At the hybrid DFT (HSE06) level, LuPaO4 [P4/mmm] shows a calculated direct band gap of 4.20 eV, a calculated band gap including spin-orbit coupling of 3.90 eV and a calculated smallest direct gap including spin–orbit coupling (SOC) of 4.16 eV. According to hybrid DFT (HSE06), C14H14Br2N4Pb [P2/c] has a calculated direct band gap of 2.96 eV, a calculated band gap including spin-orbit coupling of 2.88 eV and a calculated smallest direct gap including spin–orbit coupling (SOC) of 2.91 eV.